[HSE] hexagonal GaN, pair made of a gallium vacancy defect and an aluminum-for-gallium substitution, charge 0, spin 3/2, about Cs symmetry, nucleus: Ga with 4 N at 1.92 to 1.96 Å, 1.92 Å from the atom with the most spin, mean of 2 alike, the higher in isotropic coupling's size of 2 such (remark: the isotropic part lacks core polarization): A_iso(⁶⁹Ga) = -31.6 MHz, anisotropic part (A∥ − a_iso)/2 of the ⁶⁹Ga hyperfine interaction = -0.39 MHz
[PBEsol on HSE06 geometries] β-Ga2O3 [#12], pair made of a nitrogen-for-oxygen substitution and a carbon-for-oxygen substitution, charge 0, spin 1/2, on the O site with 3 Ga at a mean 1.87 Å and the O site with 3 Ga at a mean 1.87 Å, about Cs symmetry, nucleus: Ga with 5 O at 1.94 to 2.10 Å and 1 N at 2.06 Å, 2.94 Å from the atom with the most spin (remark: this charge is never the stable one; the isotropic part lacks core polarization): A_iso(⁶⁹Ga) = -22.2 MHz, anisotropic part (A∥ − a_iso)/2 of the ⁶⁹Ga hyperfine interaction = -0.59 MHz